Relaxed structures from a DFT study of a Ga vacancy near the interface of SiO2 on the polar faces of Al0.25Ga0.75N

They can include metastable forms and reference structures, such as a clean host or a free molecule. Learned potentials proposed many of the starting structures, and made any amorphous part.

A periodic cell (Al40Ga117H12N150O146Si66, charge -3), relaxed in HSE06:
531
Lattice="11.0371 11.4701 0 -11.9201 11.4701 0 0.8757 -0.6175 24.9292" pbc="T T T"
N 2.289 8.837 0.437
N -2.991 7.179 0.503
N -3.428 18.653 0.471
N 1.851 20.309 0.451
N -6.865 11.061 0.603
N 4.615 11.064 0.569
N -2.083 4.154 0.69
N 3.287 5.712 0.705
N 0.159 6.443 0.715
N -6.063 7.93 0.699
N 5.417 7.931 0.668
N -2.524 15.625 0.668
N -5.685 16.358 0.719
N 2.846 17.182 0.724
N -0.285 17.911 0.701
N 7.778 10.323 0.819
N 5.791 16.358 0.753
N -1.168 21.039 0.824
N -1.116 1.134 0.924
N 1.028 3.39 0.858
N -0.728 9.563 0.851
N -3.704 10.32 0.853
N -10.049 11.882 0.873
N 1.431 11.878 0.87
N -1.557 12.605 0.937
N -4.704 13.373 0.874
N 6.775 13.373 0.862
N 0.583 14.86 0.859
N -7.793 14.164 0.962
N 3.683 14.161 0.958
Ga -1.185 7.711 1.248
Ga -7.397 9.297 1.232
Ga 4.092 9.3 1.215
Ga -1.633 19.189 1.235
Ga -3.456 5.401 1.264
Ga 1.926 7.031 1.28
Ga -4.267 8.511 1.323
Ga 7.214 8.514 1.323
Al -10.44 10.062 1.297
Al 1.051 10.058 1.299
Ga -8.188 12.321 1.332
Ga 3.301 12.31 1.327
Ga -3.899 16.883 1.25
Ga 1.467 18.498 1.281
Ga 2.783 3.977 1.439
Ga -0.33 4.694 1.352
Al 5.017 6.17 1.367
Al 9.475 10.849 1.438
Al -1.999 10.855 1.445
Ga 6.345 11.548 1.356
Ga -5.135 11.559 1.367
Ga -2.918 13.873 1.417
Ga 8.558 13.854 1.421
Ga 2.337 15.438 1.438
Ga -0.781 16.17 1.351
Al 4.569 17.637 1.386
Al 0.579 1.651 1.473
Al 0.144 13.122 1.47
Ga -6.017 14.649 1.507
Ga 5.46 14.63 1.512
N -3.454 5.447 3.244
N 4.998 6.195 3.238
N -1.213 7.717 3.217
N 7.144 8.48 3.234
N -7.38 9.226 3.224
N 4.084 9.241 3.176
N 1.091 9.98 3.206
N -3.903 16.907 3.205
N -1.644 19.197 3.182
N 0.659 21.453 3.202
N 0.615 1.643 3.326
N -0.321 4.69 3.289
N 1.968 7.013 3.257
N -4.328 8.482 3.263
N -2.047 10.793 3.311
N 9.442 10.789 3.286
N -5.157 11.558 3.308
N 6.305 11.559 3.274
N -8.204 12.326 3.294
N 3.268 12.328 3.287
N 0.172 13.115 3.326
N -2.958 13.877 3.349
N -0.767 16.164 3.285
N 4.555 17.688 3.28
N 1.524 18.484 3.254
N 2.798 4.001 3.362
N 8.517 13.869 3.353
N -6.022 14.673 3.411
N 5.455 14.676 3.415
N 2.353 15.471 3.365
Ga -2.098 4.198 3.932
Al 3.276 5.758 3.932
Ga 0.167 6.479 3.883
Ga -2.973 7.216 3.898
Al -6.066 7.986 3.869
Al 5.409 7.982 3.886
Al 2.396 8.757 3.901
Ga -0.704 9.5 3.865
Ga -3.829 10.275 3.919
Ga -6.917 11.022 3.923
Ga 4.568 11.008 3.917
Ga -9.985 11.796 3.882
Ga 1.499 11.797 3.883
Ga -1.612 12.599 3.931
Ga 9.861 12.569 3.943
Ga 0.569 14.915 3.95
Ga -2.556 15.701 3.943
Al 5.867 16.44 3.926
Al -5.607 16.457 3.919
Al 2.806 17.221 3.915
Ga -0.307 17.963 3.893
Ga -3.428 18.698 3.929
Al 1.928 20.226 3.886
Ga -1.164 20.966 3.862
Ga 1.024 3.435 3.951
Ga 7.634 10.251 3.978
Ga 6.751 13.316 3.983
Ga -4.721 13.352 3.974
Ga -7.807 14.134 3.952
Ga 3.669 14.123 3.953
N 5.176 7.968 5.665
N 3.2 5.724 5.82
N -2.972 7.244 5.846
N -6.074 8.029 5.777
N 2.341 8.757 5.817
N -0.739 9.51 5.807
N 7.648 10.518 5.803
N -9.986 11.809 5.826
N 1.473 11.817 5.825
N -5.608 16.435 5.808
N 5.869 16.458 5.817
N 2.795 17.227 5.815
N -0.217 17.909 5.848
N -3.258 18.569 5.759
N 1.96 20.208 5.811
N -1.148 20.984 5.803
N 0.985 3.446 5.875
N -2.052 4.216 5.872
N 0.17 6.449 5.852
N -3.876 10.306 5.872
N -6.893 11.005 5.884
N 4.568 11.02 5.874
N -1.619 12.568 5.861
N 9.891 12.606 5.864
N -4.748 13.303 5.904
N 6.708 13.355 5.909
N -7.816 14.114 5.888
N 3.649 14.126 5.89
N 0.54 14.915 5.876
N -2.486 15.637 5.874
Al -0.308 4.691 6.446
Al 1.932 6.982 6.412
Ga -1.188 7.737 6.447
Al 4.163 9.23 6.425
Al -7.349 9.253 6.444
Ga 1.029 10.03 6.438
Ga -2.068 10.778 6.44
Ga 9.368 10.764 6.414
Ga 8.517 13.847 6.44
Al -0.763 16.176 6.438
Al 1.482 18.448 6.421
Ga -1.67 19.202 6.428
Ga 0.588 21.496 6.438
Ga 0.602 1.629 6.455
Ga 2.769 3.962 6.452
Ga -3.411 5.456 6.512
Ga 5.039 6.314 6.476
Ga -4.317 8.505 6.491
Al 6.327 11.542 6.459
Al -5.171 11.56 6.478
Ga -8.231 12.315 6.47
Ga 3.248 12.304 6.47
Ga 0.153 13.098 6.456
Ga -2.953 13.864 6.452
Ga -6.033 14.679 6.484
Ga 5.433 14.669 6.489
Ga 2.321 15.432 6.451
Ga -3.851 16.984 6.497
Ga 4.561 17.721 6.501
N -0.317 4.662 8.332
N 1.908 6.954 8.328
N -0.752 16.133 8.328
N 1.486 18.431 8.333
N 0.628 1.585 8.4
N 2.789 3.906 8.393
N -1.227 7.763 8.395
N -7.312 9.226 8.36
N 4.147 9.227 8.355
N 1.029 10.089 8.406
N -2.066 10.765 8.378
N 9.41 10.774 8.361
N -5.178 11.574 8.373
N 6.286 11.589 8.365
N -8.261 12.351 8.431
N 3.204 12.355 8.437
N 0.18 13.052 8.401
N -2.962 13.845 8.374
N 8.512 13.858 8.365
N -6.073 14.692 8.444
N 5.399 14.707 8.447
N 2.354 15.392 8.391
N -1.657 19.222 8.383
N 0.606 21.557 8.417
N -3.462 5.441 8.466
N 5.035 6.23 8.492
N -4.36 8.478 8.456
N -3.902 16.895 8.462
N 4.608 17.717 8.498
N 7.096 8.458 8.743
Ga 0.099 6.457 8.916
Ga 2.369 8.764 8.881
Ga 7.607 10.226 8.922
Ga 9.838 12.561 8.934
Al -7.817 14.149 8.933
Al 3.659 14.146 8.933
Ga -0.35 17.935 8.916
Ga 1.928 20.229 8.9
Ga 1.015 3.388 9.023
Ga -2.083 4.156 9.007
Ga 3.275 5.675 9.008
Ga -0.73 9.529 9.047
Ga -3.843 10.281 8.989
Ga -6.93 11.033 9.007
Ga 4.556 11.016 8.99
Al -9.994 11.846 8.989
Al 1.479 11.832 8.998
Ga -1.634 12.573 8.956
Ga -4.73 13.383 9.012
Ga 6.743 13.364 9.004
Ga 0.57 14.865 9.015
Ga -2.531 15.642 8.997
Ga 2.824 17.153 9.028
Ga -1.209 20.988 8.995
Ga -2.984 7.232 9.095
Al -6.068 8.005 9.147
Al 5.413 7.999 9.137
Al -5.613 16.434 9.122
Al 5.863 16.418 9.136
Ga -3.456 18.719 9.069
N 0.132 6.484 10.844
N 2.325 8.688 10.826
N 9.843 12.601 10.845
N -7.852 14.179 10.78
N 3.627 14.182 10.783
N -0.292 17.949 10.844
N -2.064 4.108 10.926
N -3.811 10.289 10.908
N 7.663 10.339 10.895
N 1.496 11.838 10.95
N -9.973 11.856 10.948
N -1.639 12.582 10.864
N -2.498 15.566 10.917
N 1.894 20.176 10.862
N 0.974 3.311 10.974
N 3.182 5.708 11.01
N -2.963 7.236 11.038
N -0.691 9.567 11.048
N -6.964 11.011 10.997
N 4.503 11.006 11.002
N -4.679 13.378 10.963
N 6.794 13.389 10.956
N 0.542 14.776 10.963
N 2.752 17.196 11.021
N -1.168 21.035 11.001
Al 1.861 6.946 11.116
N -6.144 8.075 11.133
N -5.621 16.397 11.101
N 5.857 16.402 11.101
N -3.367 18.678 11.062
N 5.28 8.062 11.183
Al 1.417 18.426 11.155
Ga 0.623 21.517 11.346
Ga 9.386 10.841 11.449
Ga -8.164 12.436 11.399
Ga 3.301 12.424 11.357
Al 0.515 1.547 11.529
Ga -0.297 4.674 11.506
Ga 1.132 10.029 11.492
Ga -2.07 10.829 11.507
Ga -5.151 11.587 11.508
Ga 6.328 11.585 11.508
Al 0.087 13.014 11.52
Al -2.914 13.841 11.534
Al 8.558 13.833 11.529
Ga -0.738 16.141 11.49
Ga 2.73 3.889 11.643
Ga 7.2 8.546 11.559
Ga 5.372 14.545 11.582
Ga -6.11 14.556 11.575
Ga 2.29 15.354 11.646
Ga -3.333 5.402 11.664
Ga -1.164 7.729 11.716
Ga -4.273 8.54 11.673
Al -7.538 9.324 11.688
Al 3.915 9.31 11.653
Ga -3.766 16.876 11.664
Ga -1.612 19.197 11.723
Ga 4.957 6.221 11.8
Ga 4.522 17.689 11.794
O 0.218 0.958 13.146
O 2.69 9.662 13.113
O -6.786 13.51 13.051
O 4.721 13.552 13.072
H 2.777 3.763 13.17
O -0.112 5.161 13.244
H -0.955 7.851 13.235
O -8.531 9.605 13.191
O -0.195 12.454 13.152
O -2.611 13.611 13.231
O 8.861 13.612 13.224
H 2.345 15.242 13.172
O -0.541 16.583 13.238
H -1.275 19.348 13.22
O -4.997 11.373 13.277
O 6.467 11.396 13.286
O -2.794 5.276 13.39
O -3.932 8.92 13.442
O 7.527 8.92 13.365
O -3.228 16.665 13.39
O 4.962 6.024 13.638
O 4.542 17.581 13.632
O -2.379 11.052 13.674
O 9.063 11.051 13.743
Si 9.838 12.547 13.925
Si -1.613 12.565 13.918
Si -3.952 10.418 14.006
Si 7.489 10.389 13.987
Si -1.4 5.254 14.186
Si -1.832 16.676 14.176
Si 3.005 9.285 14.698
Si -6.67 13.75 14.652
Si 4.831 13.762 14.671
O 3.347 7.722 14.759
Si -8.343 9.221 14.772
O -5.489 14.873 14.837
O 5.952 14.944 14.865
O 2.841 19.104 14.889
Si 4.173 6.348 14.994
O 4.322 10.152 14.957
Si 3.749 17.778 15.016
O -6.955 9.934 15.118
O -1.284 4.025 15.229
O -1.386 6.563 15.187
O 3.334 14.106 15.202
O -8.138 14.198 15.172
O -1.71 15.464 15.242
O 2.632 16.615 15.235
O -1.815 17.998 15.155
O 3.011 5.238 15.277
O -0.839 1.472 15.455
O 6.916 10.41 15.522
O -1.279 12.914 15.463
O -4.439 10.538 15.553
O -6.293 12.467 15.551
O 5.292 12.517 15.586
O 1.192 3.223 15.669
O 0.76 14.652 15.703
Si 2.719 3.746 15.827
O 1.831 9.533 15.797
O -9.539 9.59 15.821
Si 2.296 15.157 15.838
Si -5.986 10.931 15.911
Si 5.409 10.935 15.852
O -4.127 17.029 15.94
Si -0.377 2.949 15.981
O -3.685 5.568 15.974
Si -0.813 14.391 16.003
Si -4.747 15.515 16.122
Si 6.733 15.524 16.153
Si -2.501 6.663 16.33
Si -2.932 18.119 16.292
O -6.346 6.462 16.37
O 5.108 6.52 16.352
O 8.683 8.246 16.527
O -2.841 8.251 16.581
O -0.965 21.13 16.645
O -0.59 9.677 16.704
O -3.726 14.448 16.782
O 7.771 14.45 16.763
Si 0.57 20.882 17.147
Si 0.953 9.399 17.162
O -5.926 15.699 17.223
Si 9.508 9.386 17.345
O 5.59 15.675 17.296
O 2.987 3.779 17.402
Si -2.029 9.389 17.415
O -6.355 10.647 17.447
O 4.961 10.588 17.363
O 2.57 15.249 17.409
O -0.784 3.038 17.563
O 8.626 10.724 17.63
O -1.237 14.482 17.578
Si 5.64 5.733 17.694
O -2.915 10.716 17.735
Si 5.214 17.183 17.735
O -2.404 17.641 17.748
O -1.956 6.184 17.779
O 1.063 7.948 17.928
O 0.672 19.427 17.912
Si -2.326 2.944 18.089
Si -2.781 14.415 18.105
O 1.456 10.544 18.216
O -10.017 10.556 18.227
O 6.966 6.258 18.522
O -4.504 6.257 18.561
O 4.423 5.622 18.742
Si 3.153 4.612 18.751
Si 2.717 16.08 18.76
O 3.988 17.089 18.773
O -2.002 20.382 18.842
O -1.605 8.899 18.902
Si 4.978 11.027 18.913
O 8.526 13.037 18.89
O -2.96 13.053 18.934
Si -3.435 17.24 18.931
O 1.858 5.557 18.963
Si -2.983 5.76 18.958
Si -6.467 11.06 18.994
Si 8.071 11.499 18.965
O 1.423 17.028 18.958
O -2.806 4.148 19.08
Si -3.414 11.521 19.075
O -7.403 12.38 19.135
O 4.074 12.364 19.117
O -3.259 15.63 19.081
O 6.498 11.439 19.194
Si 1.408 7.075 19.278
Si 0.979 18.551 19.268
O -4.975 11.483 19.387
Si 1.281 11.097 19.742
O 3.4 3.441 19.823
O 4.498 9.736 19.794
O -6.991 9.752 19.819
Si -10.209 11.105 19.75
O 2.956 14.902 19.826
O 1.683 12.648 19.944
O 2.124 1.182 19.962
O 2.645 7.828 19.988
O 2.21 19.294 20.001
Si -8.32 13.335 20.091
Si 3.164 13.324 20.076
Si -1.477 9.83 20.23
Si 9.995 9.836 20.178
O -0.243 10.855 20.174
O 11.215 10.882 20.164
O -2.512 6.476 20.32
O 0.146 6.879 20.298
O 8.687 10.759 20.267
O -2.963 17.97 20.283
O -0.298 18.36 20.27
O -2.756 10.787 20.36
Si -8.182 9.115 20.727
Si 3.309 9.111 20.714
O -9.315 10.264 20.795
O 2.19 10.273 20.783
Si -1.239 7.114 21.093
Si -1.687 18.595 21.063
O -1.811 20.189 21.313
O -1.358 8.707 21.359
O -7.574 13.366 21.513
O 3.912 13.362 21.497
O -6.153 11.21 22.126
O 5.339 11.214 22.104
O -7.831 8.657 22.246
O 3.642 8.652 22.236
O -1.358 6.463 22.599
Si -6.679 12.634 22.618
Si 4.804 12.629 22.605
O -1.801 17.939 22.565
O 6.152 8.633 23.144
O 5.354 4.195 23.213
O 1.56 7.314 23.242
O -5.326 8.636 23.179
O 4.92 15.676 23.232
O 1.131 18.78 23.244
O 0 4.29 23.296
O 2.762 4.714 23.326
O -0.441 15.756 23.272
O 2.325 16.18 23.339
O -1.261 1.932 23.369
O -2.698 4.103 23.391
O -4.071 6.265 23.409
O -5.48 13.413 23.374
O -1.698 13.391 23.362
O 5.995 13.417 23.368
O -3.139 15.554 23.351
O -4.507 17.735 23.382
O 1.547 0.873 23.505
O 4.689 6.609 23.529
O 8.745 8.344 23.529
Ga 6.024 10.367 23.537
O 7.764 10.908 23.547
O 1.104 12.341 23.509
O -2.738 8.335 23.571
Si 2.702 8.38 23.557
Ga -5.466 10.372 23.559
O -1.149 10.355 23.638
O 10.333 10.363 23.601
O -3.722 10.902 23.582
O 4.244 18.084 23.554
Si 2.264 19.852 23.564
Ga 1.204 5.573 23.698
Si -2.518 6.751 23.699
O -9.452 9.871 23.664
O 2.02 9.87 23.656
O 3.675 12.143 23.734
Ga -4.899 15.195 23.725
Ga 6.578 15.187 23.743
Ga 0.757 17.038 23.692
Si -2.956 18.234 23.675
Si -1.267 3.467 23.807
Si 4.211 5.079 23.841
Si 6.159 7.237 23.834
O -7.803 12.146 23.75
Si -1.709 14.934 23.787
Ga -0.2 0.598 23.888
Si -5.324 7.237 23.857
Ga -0.64 12.067 23.897
Si 3.769 16.55 23.858
Si -2.617 9.858 24.019
Si 8.866 9.863 23.992
Si 2.276 11.415 24.047
Si -9.206 11.419 24.051
H -0.341 20.523 24.736
H 1.93 2.75 24.765
H 0.095 9.043 24.762
H -3.868 12.726 24.781
H 7.616 12.728 24.769
H 1.486 14.222 24.765
H -6.829 13.584 24.88
H 4.647 13.58 24.876
